We ran r2SCAN on tetragonal Pd2SrAs2 (space group I4/mmm) and found that its crystallographic density Dx is 7.46 g/cm^3, its energy relative to competing phases is 3 meV/atom, its E_coh is 3.98 eV per atom and its density of states at the Fermi energy is 0.37 per eV per atom.